First-principles data

alpha-Al₂O₃ in R-3c, #167, nearest-neighbor Ga_Al–V_O pair, charge +1, spin 1/2, about C1 symmetry, nucleus: O with 4 Al at 1.88 to 1.96 Å, 3.13 Å from the atom with the most spin by HSE06 (remark: this charge is never the stable one) => local p-channel spin population (PAW-sphere projection) 0.019 electrons